## ferroelectric LiNbO₃, interstitial Cl
DD-RSH-CAM results
remark: the guest may have taken a host atom's site; this charge state isn't settled
shortest Cl–O separation, defect charge +5: 1.47 Å
shortest Cl–O separation, defect charge +3: 1.57 Å
shortest Cl–O separation, defect charge +1: 1.65 Å

## bixbyite Sc₂O₃, interstitial Cl
HSE06 hybrid DFT results
shortest Cl–O separation, defect charge +3: 1.57 Å
shortest Cl–O separation, defect charge +1: 1.65 Å
shortest Cl–Sc separation, defect charge -1: 2.37 Å

## tungsten oxide WO₃ [P2₁/c], interstitial Cl
r2SCAN meta-GGA results
shortest Cl–O separation, defect charge +3: 1.58 Å
shortest Cl–O separation, defect charge +1: 1.66 Å
shortest Cl–W separation, defect charge -1: 2.36 Å

## monoclinic ZrO2 [P21/c], interstitial Cl
r2SCAN meta-GGA results
shortest Cl–O separation, defect charge 0: 2.18 Å

## wurtzite ZnO [P63mc], interstitial Cl
r2SCAN meta-GGA results
shortest Cl–O separation, defect charge +1: 1.69 Å
shortest Cl–O separation, defect charge 0: 2.20 Å
shortest Cl–Zn separation, defect charge -1: 2.17 Å

## hexagonal La₂O₃ [P3̄m1], interstitial Cl
HSE06 hybrid DFT results
remark: this charge state isn't settled
shortest Cl–O separation, defect charge -1: 2.66 Å